Calculated properties

- (100)-oriented Bi2NbCaO8 surface [Cmmm], film 10.4 angstroms in thickness: r2SCAN+D3(BJ) density of states within about 0.2 eV of the Fermi level 0.120 states/eV per atom
- Pt3MgO8 [R-3m]: DFT (LDA) (remark: without LO-TO splitting) highest zone-center phonon frequency 627 cm-1
- GaZn2PtSc4 [R-3m], point defect Hf_Sc (8-fold site), 1/16 substitution: r2SCAN-L density of states within about 0.4 eV of the Fermi level 0.573 states/eV per atom
- GeS2 (germanium(IV) sulfide) [P42/nmc], point defect Te_S, 1/16 substitution: HSE06+D3(BJ) computed widest gap near the Fermi level 1.325 eV, computed gap between filled and empty levels 1.325 eV; vs experiment: undoped GeS2 (amorphous): optical gap 3.15 eV
- (10-10)-oriented TlBaSb surface [P63mc], film 16.7 angstroms in thickness: DFT-r2SCAN (remark: doubtful: it includes the strain energy of another functional's geometry) surface energy 0.68 J/m2
- SnAg8Sr3 [Cm], point defect Ar_i⁰, supercell size: 36 atoms: DFT-r2SCAN largest shift of a host atom 1.537 Å
- η-Fe5Si3: MVS density of states within about 0.4 eV of the Fermi level 0.751 states/eV per atom, spin polarisation near the Fermi level -64.07 %, largest spin moment on one atom 2.520 μB; vs experiment: ordered moment 1.55 μB (D8_8 (Mn5Si3 type), for Fe, 0 K, 6g site)
- AlNi4 [Imma]: DFT-r2SCAN lattice constant a 3.787 Å, lattice constant b 4.885 Å, lattice constant c 11.90 Å, density 7.895 g/cm³, mean distance to the nearest neighbour 2.356 Å, shortest distance between two atoms 2.273 Å
- MgYPdAg [F-43m], (110) surface, 12.0 Å film: DFT-r2SCAN density of states within about 0.2 eV of the Fermi level 0.624 states/eV per atom
- (10-10)-oriented AlNiTh surface [P-62m], film 12.0 angstroms in thickness: DFT-HSE06 density of states within about 0.2 eV of the Fermi level 0.471 states/eV per atom
- Ca3Au4Ge2 [C2/m], neutral Au vacancy (9-fold site), 36-atom cell, from the pure elements: rMS-RPBEl (remark: doubtful: it includes the strain energy of another functional's geometry) formation energy 1.47 eV
- Zn4Se2STe [I-42m]: SevenNet-l3i5 (machine-learned potential) formation energy -0.66 eV/atom
- (100)-oriented Sc5GeTe5 surface [C2/m], film 18.1 angstroms in thickness: DFT (LDA) computed band gap 0.00 eV
- Au4Pd2Sr [I4/mmm], point defect V_Pd⁰, 28-atom supercell, referenced to the pure elements: BLYP (remark: doubtful: it includes the strain energy of another functional's geometry) formation energy 0.83 eV
- BiAs2SbSe2Te4 [Pm]: B1WC computed band gap 0.71 eV
- Au6La [C2/c]: DFT-r2SCAN volume 20.1 Å³/atom